DFT results

rev-vdW-DF2 run on dissociation of TaNI₃* into TaNI₂* and I* on N-terminated ε-TaN(101̄1) (remark: the saddle has no imaginary mode on a rigid slab) finished: dTS(Ta-I), breaking bond = 3.37 Å, net adsorbate charge at the transition state from Bader analysis = -0.99 e, ZPE difference between transition state and initial state = 0.00 eV